reaction of adsorbed H2O with adsorbed F to give adsorbed HF and adsorbed OH on Ir(211) pre-covered with 12.8 F atoms per nm², surface cell area 1.09 nm² / harmonic transition-state theory on RPBE//rev-vdW-DF2 (remark: the layer rearranges into a higher form than its reference, and a lower one may exist; an adsorbed state may be short-lived) / log10 of the reverse rate constant in s⁻¹ at 300 °C, per site at unit coverages 13.1